crystal & system & method & remark & result \\
\hline
otherwise H-covered Si(001)-2×1 & reaction PH3(g) → PH2* + H* (dissociative adsorption) at the two atoms of one dimer (bare Si and bare Si), 2.36 nm² cell & HSE06-D3(BJ)//r²SCAN+rVV10 with a ωB97M-V cluster correction & not checked against measurements & adsorption energy before reaction (negative if bound) -1.10 eV; reaction energy relative to the separated reactants -2.54 eV \\
alpha-quartz SiO$_2$ & Mg atom occupying a Si lattice site neighboring a Sn atom occupying a Si lattice site, net spin 1 μB at charge -1 and 0 μB at charge -2, in a metastable form at charge -2 & r2SCAN meta-GGA & - & generalized coordinate change ΔQ, charge states -1/-2 4.15 amu^½ Å; max. atomic displacement, -1/-2 0.41 Å \\